## IrRuSb$_{6}$ [C2/m]
r2SCAN+rVV10 results
DOS(E$_{F}$) (with SOC): 0.60 per eV per atom

## NbRu$_{2}$Ta$_{6}$ [C2/m]
DFT (r2SCAN) results
DOS(E$_{F}$) (with SOC): 0.60 per eV per atom
cohesive energy including spin-orbit coupling: 7.32 eV/atom